underdense amorphous InGaZnO4 of density 4.75 g/cm³, In atom (neighbours O at 2.06, 2.11, 2.11, 2.20 and 2.23 Å; nearest metal Ga at 3.02 Å; 2.31 Å from the defect) at an O vacancy (charge +1; the missing O was bonded to 2 In and 1 Ga; nearest metals Ga at 1.7 Å, In at 2.3 Å, In at 2.3 Å, Ga at 3.3 Å and Zn at 3.3 Å) / DFT (r2SCAN) (remark: a learned potential made the glass; this form is never the stable one in HSE06) / net s spin on the atom (in its PAW sphere): 0.009 electrons / net p spin on the atom (in its PAW sphere): 0.001 electrons / net d spin on the atom (in its PAW sphere): 0.001 electrons